First-principles data

1. SrNiAl2(110) surface in Cmcm, film 7.7 angstroms in thickness: HISS theoretical band gap 0.00 eV
2. AgZn2GaO4 in I-42m, (100) surface, 9.6 Å film: DFT-HSE06 theoretical band gap 1.93 eV
3. Pd3S2 in R32, (10-11) surface, 4.4 Å film: optB88-vdW theoretical band gap 0.00 eV
4. nickel selenide(110) surface in P42/mnm, film 9.1 angstroms in thickness: DFT-PBEsol theoretical band gap 0.00 eV
5. Co3SiGe3 in Cm: DFT-PBEsol theoretical band gap 0.00 eV
6. NbPt2(110) surface in Immm, film 9.1 angstroms in thickness: DFT-HSE06 theoretical band gap 0.00 eV
7. silver gallium telluride(11-20) surface in R3m, film 4.4 angstroms in thickness: DFT-HSE06 theoretical band gap 2.63 eV; vs experiment: bulk AgGaTe2 (chalcopyrite, I-42d): band gap 1.35 eV
8. LiLa2O3H(010) surface in Immm, film 9.3 angstroms in thickness: DFT-r2SCAN theoretical band gap 2.30 eV